First-principles data

1. OH-terminated α-cristobalite SiO₂(101) with 4.9 OH nm⁻² as single silanols, reaction O-Zr(NMe2)(OH)2* + H2O → O-Zr(OH)3* + HNMe2 (co-reactant's ligand exchange; following O-H* + Zr(NMe2)4 → O-Zr(NMe2)3* + HNMe2 and then O-Zr(NMe2)3* + H2O → O-Zr(NMe2)2(OH)* + HNMe2 and then O-Zr(NMe2)2(OH)* + H2O → O-Zr(NMe2)(OH)2* + HNMe2; the grafted Zr is bonded to one O and one OH of the surface), in-plane supercell area of 1.63 nm²: rev-vdW-DF2//r2SCAN+rVV10 (remark: not checked against measurements) reactant E_ad (negative for exothermic adsorption) -0.81 eV, reaction energy from separated reactants to separated products -0.51 eV, pre-desorption reaction energy E_rxn (vs. separated reactants) -1.48 eV, desorption energy of the gaseous byproduct 0.97 eV